DFT results

According to RPBE, the Σ81 (778)[1-10] symmetric tilt grain boundary in bcc Ta (remark: the same calculation in r2SCAN missed its lab check; a lower structure may exist; may depend on the cell's size) has a GB energy of 1.232 J/m^2. According to PBEsol, the Σ51 (117)[1-10] symmetric tilt grain boundary in rock-salt TiN (remark: not checked against measurements) has a GB energy of 2.537 J/m^2. According to PBEsol, the Σ3 (22-1)/(001)[1-10] asymmetric tilt grain boundary in fluorite CoSi2 (remark: not checked against measurements; may include another fault beside the boundary; a lower structure may exist) has a GB energy of 0.806 J/m^2. At the PBEsol level, the Σ7 (41-50) twin boundary in WC-type TaN (remark: not checked against measurements; a lower structure may exist) shows a GB energy of 2.301 J/m^2.